DFT results

compound & space group & case & functional & result & experiment \\
\hline
galena (PbS) & Fm-3m & - & GW (G₀W₀@PBE) & calculated VBM–CBM gap 0.8 eV & band gap 0.41 eV (cubic, 298 K) \\
Hf$_8$N$_5$ & P$\bar{4}$m2 & uniaxially strained by +3.6% along [001], zero transverse strain & r2SCAN & electronic density of states near the Fermi level (within about 0.4 eV) 0.421 states/eV per atom; uniaxial stress σ (positive in tension) 11.27 GPa & - \\